With PET-OMat-S (machine-learned potential), we obtain for tetragonal PtZr2Si2 in #127 a frequency of the lowest Γ-point optical mode (negative values denote imaginary frequencies) of 72.64 cm^-1.
Calculations on a neutral interstitial H atom in orthorhombic AlSc6Mg5 in #65 (36-atom host supercell, chemical potentials taken from the elemental phases) with DFT-r2SCAN yield a formation energy E_f of -0.49 eV.
Calculations on a Sr atom occupying a Sc lattice site (site 1 of 2) in monoclinic AlSc4YN6 in #12 (1/16 substitution) with DFT-HSE06 yield a theoretical widest band gap in the vicinity of the Fermi level of 1.315 eV and a theoretical gap between the highest occupied and lowest unoccupied levels of 0.000 eV.
Calculations on monoclinic CdFe2Mn2Ta in #5 with vdW-DF-cx (remark: doubtful: it includes the strain energy of another functional's geometry) yield an energy relative to the composition-weighted average of TaFe4Cd and TaMn4Cd in their F-43m forms of 7.580 meV atom⁻¹.
Calculations on the (100) surface of B11 TiAu in P4/nmm (5.0 Å film) with HISS (remark: doubtful: it includes the strain energy of another functional's geometry) yield a surface energy of 2.13 J m⁻².
Calculations on orthorhombic tin(II) sulfide in #38 with DFT (LDA) yield a density of states within about 0.4 eV of the Fermi energy of 0.069 states/eV per atom.
Calculations on P substituting for As (site 1 of 2) in Sc4As3Te in P63/mmc (1 in 18) with r2SCAN+rVV10 yield a substitution energy of -0.19 eV.
Calculations on the (10-10) surface plane of rhombohedral ScCaSe2 in #166 (3.4 Å slab) with r2SCAN+SOC (remark: doubtful: it includes the strain energy of another functional's geometry) yield a surface energy of 0.96 J m⁻².
With DFT-r2SCAN, we obtain for cubic Pt3Yb in #221 (remark: doubtful) a ΔE_f of -0.84 eV per atom.
With MACE-MPA-0 (machine-learned potential), we obtain for the (11-20) surface plane of hexagonal NiZr2P2 in #194 (7.5 Å slab) a surface energy of 1.79 J m⁻².
With DFT-PBEsol, we obtain for Lu substituting for Y in Y2FePt3Si4 in C222 (1 in 6) a substitution energy of 0.36 eV.
With DFT-r2SCAN, we obtain for a neutral In-on-Zr antisite in tetragonal InZr4Ge in #124 (24-atom host supercell, chemical potentials taken from the elemental phases) a formation energy E_f of 0.90 eV.
With DFT-PBEsol, we obtain for the (010) surface of Y4AlCl5 in C2/m (7.5 Å film) a theoretical E_g of 0.00 eV.
Calculations on the (100) surface plane of tetragonal AgNa2AsS4 in #82 (7.0 Å slab) with DFT-HSE06 yield a nearest-neighbor distance averaged over all atoms of 2.369 Å, a slab thickness d between the centres of the outermost atoms of 6.292 Å and a shortest interatomic distance of 2.132 Å.
With r2SCAN+SOC, we obtain for rhombohedral Y3Ca5S8 in #166 a density of states within about 0.4 eV of the Fermi energy of 0.265 states/eV per atom.
With DFT-PBEsol, we obtain for the (010) surface of TiMoAl2 in Imm2 (10.5 Å film) an E_vac − E_F of 4.40 eV.
Calculations on the (010) surface plane of orthorhombic CoNbP in #62 (3.6 Å slab) with HISS (remark: doubtful: it includes the strain energy of another functional's geometry) yield a surface energy of 2.75 J m⁻².
Calculations on a neutral vacant P site in tetragonal Ga4PAs3 in #115 (32 atoms/cell) with DFT-HSE06 (remark: doubtful) yield a net spin magnetic moment per cell of 0.000 μB and a largest single-site spin moment (m_max) of 0.000 μB.
With DFT-r2SCAN, we obtain for NiPdCu4Zn6 in I4/mmm a density of states within about 0.4 eV of the Fermi energy of 0.320 states/eV per atom.
With vdW-DF-cx, we obtain for tetragonal Cu2AuPd5 in #139 (remark: doubtful: it includes the strain energy of another functional's geometry) a ΔE_f of -0.05 eV per atom.
With DFT-r2SCAN, we obtain for an I atom occupying a Se lattice site (site 1 of 2) in monoclinic Pd5Se4 in #14 (1/16 substitution) an a of 6.694 Å, a lattice constant b of 4.677 Å, a cell parameter along the c axis of 11.27 Å, an average distance from the dopant site to its 4 nearest neighbors of 2.661 Å and a relative change in volume per atom of 1.603 %.
With HSE03, we obtain for the (10-10) surface of IrNi5 in P-62m (7.5 Å film) (remark: doubtful: it includes the strain energy of another functional's geometry) a surface energy of 1.54 J m⁻².
Calculations on a neutral Ni-on-Pt antisite (site 1 of 2) in monoclinic Ni8PdPt6 in #12 (30-atom host supercell, chemical potentials taken from the elemental phases) with DFT-PBEsol yield a formation energy E_f of 0.25 eV.
With HISS, we obtain for O substituting for F in MgVF6 in R-3 (1 in 24) (remark: doubtful: the cell isn't fully relaxed) a net spin magnetic moment per cell of 3 μB and a largest single-site spin moment (m_max) of 0.830 μB.